First-principles data

At the HSE06 ΔSCF on HSE06+D3(BJ) geometries level, a Mo atom (bonded to 1 F at 2.20 Å and 5 S at 2.37 to 2.39 Å; bonded to the added F; 3.1 Å into the monolayer MoS2 from the other interface) at an S vacancy with added 2 F (charge 0; 0.8 Å into the monolayer MoS2 from the interface) in a stack of amorphous SiO2 on monolayer MoS2 (remark: atoms' shifts narrowly missed their lab check; one small model of the interface) shows a Mo 3d core-level shift relative to the same atom in the defect-free structure of 0.41 eV. At the r2SCAN ΔSCF level, a Mo atom (bonded to 1 O at 2.07 Å and 8 Mo at 2.58 to 3.23 Å; 2.5 Å from the defect's centre; in the electrode's outer plane) at an O vacancy (1.2 Å outside the electrode's outer plane) in a stack of a-Al2O3 between two Mo(110) contacts (6.2 extra O/nm²) (remark: atoms' shifts narrowly missed their lab check; one small model of the interface; the stack has a lower, rebuilt form) shows a Mo 3d core-level shift relative to the same atom in the defect-free structure of -0.29 eV. At the HSE06 ΔSCF on r2SCAN geometries level, the phosphorus-molybdenum pair (PSe–MoW) in 2H-WSe2 (2H polytype, at the measured lattice, charge -1, atom: Mo with 1 P at 2.44 Å and 5 Se at 2.52 to 2.53 Å, part of the defect) (remark: such values missed their lab check, which had only other elements) shows a Mo 3d BE shift referenced to the molybdenum-on-tungsten defect with charge 0 of -0.60 eV.